According to DFT (r2SCAN), TiPd6Al2 (space group C2/m) has an average interband contribution to Im(ε) in the 800–2500 nm range of 45.

According to DFT (r2SCAN), monoclinic LaPdGe3 (space group P2/m, No. 10) has an average interband contribution to Im(ε) in the 800–2500 nm range of 30.

According to DFT (r2SCAN), hexagonal Zr5Ge3Si (space group P6_3/mcm, No. 193) has an average interband contribution to Im(ε) in the 800–2500 nm range of 26.

At the r2SCAN+rVV10 level, monoclinic Sn4AsSeS2 (space group P2/m, No. 10) shows an average interband contribution to Im(ε) in the 800–2500 nm range of 9.7.

At the DFT (r2SCAN) level, orthorhombic MgAg2Au2Ga (space group Pmc2_1, No. 26) shows an average interband contribution to Im(ε) in the 800–2500 nm range of 52.

At the DFT (r2SCAN) level, tetragonal YScIn (space group I4mm, No. 107) shows an average interband contribution to Im(ε) in the 800–2500 nm range of 30.

At the DFT (r2SCAN) level, tetragonal BaCoAl4Si2 (space group P4/mmm, No. 123) shows an average interband contribution to Im(ε) in the 800–2500 nm range of 30.

At the r2SCAN+rVV10 level, AgPtSe4 (space group Imma) shows an average interband contribution to Im(ε) in the 800–2500 nm range of 5.2.

At the DFT (r2SCAN) level, Pd6Ag5Ga (space group Immm) shows an average interband contribution to Im(ε) in the 800–2500 nm range of 27.

At the r2SCAN+rVV10 level, monoclinic Ba4Pd2Bi5 (space group P2/m, No. 10) shows an average interband contribution to Im(ε) in the 800–2500 nm range of 23.

At the DFT (r2SCAN) level, ThPa3O8 (space group R-3m) shows an average interband contribution to Im(ε) in the 800–2500 nm range of 8.8.

At the DFT (r2SCAN) level, tetragonal TiPt7Ge2 (space group I4/mmm, No. 139) shows an average interband contribution to Im(ε) in the 800–2500 nm range of 32.

According to DFT (r2SCAN), hexagonal CaRh6Bi4 (space group P-6m2, No. 187) has an average interband contribution to Im(ε) in the 800–2500 nm range of 31.

At the DFT (r2SCAN) level, Zr2MnFe (space group P4/mmm) shows an average interband contribution to Im(ε) in the 800–2500 nm range of 23.

At the DFT (r2SCAN) level, tetragonal Pd5SnBi (space group P4/mmm, No. 123) shows an average interband contribution to Im(ε) in the 800–2500 nm range of 44.

At the r2SCAN+rVV10 level, monoclinic TiTa2Se6 (space group C2/m, No. 12) shows an average interband contribution to Im(ε) in the 800–2500 nm range of 12.

At the DFT (r2SCAN) level, tetragonal Rh3IrPt4 (space group I4/mmm, No. 139) shows an average interband contribution to Im(ε) in the 800–2500 nm range of 59.

According to DFT (r2SCAN), orthorhombic Pd2Cu2Ag3 (space group Cmmm, No. 65) has an average interband contribution to Im(ε) in the 800–2500 nm range of 24.

At the DFT (r2SCAN) level, tetragonal HfNbSi (space group P4/nmm, No. 129) shows an average interband contribution to Im(ε) in the 800–2500 nm range of 34.

According to DFT (r2SCAN), hexagonal Gd2Zn6Ge3 (space group P-62m, No. 189) has an average interband contribution to Im(ε) in the 800–2500 nm range of 21.

According to DFT (r2SCAN), orthorhombic Y2PdSn (space group Amm2, No. 38) has an average interband contribution to Im(ε) in the 800–2500 nm range of 29.

According to DFT (r2SCAN), orthorhombic TaIrPd (space group Cmcm, No. 63) has an average interband contribution to Im(ε) in the 800–2500 nm range of 29.

According to DFT (r2SCAN), CaEuCu2Sb2 (space group P-3m1) has an average interband contribution to Im(ε) in the 800–2500 nm range of 4.5.

At the DFT (r2SCAN) level, orthorhombic Pd3GaBi2 (space group Cmc2_1, No. 36) shows an average interband contribution to Im(ε) in the 800–2500 nm range of 63.

At the DFT (r2SCAN) level, hexagonal MgTi4InC2 (space group P-6m2, No. 187) shows an average interband contribution to Im(ε) in the 800–2500 nm range of 27.

At the DFT (r2SCAN) level, monoclinic Pd8AgAs2 (space group C2/m, No. 12) shows an average interband contribution to Im(ε) in the 800–2500 nm range of 38.

At the DFT (r2SCAN) level, tetragonal FeIr2 (space group I4/mmm, No. 139) shows an average interband contribution to Im(ε) in the 800–2500 nm range of 88.

At the DFT (r2SCAN) level, La2Co2Si (space group C2/c) shows an average interband contribution to Im(ε) in the 800–2500 nm range of 43.

At the DFT (r2SCAN) level, tetragonal MnRh4In3 (space group P4/mmm, No. 123) shows an average interband contribution to Im(ε) in the 800–2500 nm range of 26.

According to DFT (r2SCAN), monoclinic ScZr4N (space group C2/c, No. 15) has an average interband contribution to Im(ε) in the 800–2500 nm range of 33.

According to r2SCAN+rVV10, rhombohedral Pt2S3 (space group R-3m, No. 166) has an average interband contribution to Im(ε) in the 800–2500 nm range of 21.

At the DFT (r2SCAN) level, rhombohedral Mg2RhZn3 (space group R-3m, No. 166) shows an average interband contribution to Im(ε) in the 800–2500 nm range of 31.